First-principles data

ClH2I3LuY (space group P3m1, trigonal), 1:1 superlattice / r²SCAN+D3(BJ) / volume per atom: 24.2 Å^3/atom
CoNi3S2Se2 (space group Cmm2, orthorhombic), 1:1 superlattice / r²SCAN+rVV10 / volume per atom: 17.1 Å^3/atom
AlCo4Nb (space group F-43m, cubic), 1:1 superlattice / DFT-r2SCAN / density of electronic states g(E) within roughly 0.4 eV on either side of the Fermi level: 1.178 states/eV per atom
Ti6GeSb (space group C2/m), 2 + 2 superlattice / DFT-r2SCAN / formation energy from the elements: -0.42 eV atom⁻¹
NTa (space group P-62m, hexagonal) / DFT-r2SCAN / cell length a: 5.208 Å / c lattice constant: 2.915 Å / ρ: 14.18 g cm⁻³ / ⟨d_NN⟩: 2.085 Å / Ta–neighbour distance averaged over the 3 closest atoms: 2.126 Å; vs measured: a = 5.191, c = 2.906 Å (ε, hexagonal), density = 14.1 g/cm³ (hexagonal, directly measured, not X-ray density)
C2CrMo2N2Ti (space group P-3m1, trigonal), 2:2 superlattice / PBEsol+DMFT / maximum long-time d-shell magnetic moment in the paramagnetic phase: 0.192 μB / max. instantaneous d moment: 1.883 μB / effective mass enhancement: 1.190
CY5 (space group R-3m, rhombohedral) / DFT-PBEsol / density of electronic states g(E) within roughly 0.4 eV on either side of the Fermi level: 1.169 states/eV per atom / maximum phonon frequency at Γ (simulation cell): 412.9 cm-1
CoGa2MgSr (space group P4/mmm, tetragonal) / HISS / density of electronic states g(E) within roughly 0.4 eV on either side of the Fermi level: 0.222 states/eV per atom / electron spin polarization in an energy window around E_F: 50.05 %
C11b Ni2Ta / SevenNet-l3i5 (machine-learned potential) / formation energy from the elements: -0.35 eV atom⁻¹
AgHfPdRh (space group Pmmm, orthorhombic) / PET-OMAD-S (machine-learned potential) / Debye temperature Θ_D from the average sound velocity: 332.0 K
Ba2BiN6Sc (space group P4/mmm, tetragonal), 1:1 superlattice / DFT-HSE06 / formation energy from the elements: 0.78 eV atom⁻¹
InNi2Y (space group Pmma, orthorhombic) / DFT-HSE06 (remark: doubtful: it includes the strain energy of another functional's geometry) / formation energy from the elements: -0.46 eV atom⁻¹
Ir2NiPt (space group I-4m2, tetragonal) / PET-OMat-S (machine-learned potential) / formation energy from the elements: 0.00 eV atom⁻¹
SeTe3Zn4 (space group R3m, rhombohedral) / CAM-B3LYP / power reflection coefficient at 589 nm: 17.27 % / refractive index at a wavelength of 589 nm: 2.422 / optical extinction coefficient at a wavelength of 589 nm: 0.000 / refractive index at a wavelength of 193 nm: 3.483 / optical extinction coefficient at a wavelength of 193 nm: 1.108
Ge4La2NiPt (space group Amm2, orthorhombic), 1:1 superlattice / DFT-r2SCAN / Pt–neighbour distance averaged over the 5 closest atoms: 2.516 Å
FeMnNi2 (space group Pmmm, orthorhombic), 3:3 superlattice / PET-OMat-S (machine-learned potential) (remark: doubtful: it relaxed to a cell whose proportions differ from the given one's by over 8%) / formation energy from the elements: -0.04 eV atom⁻¹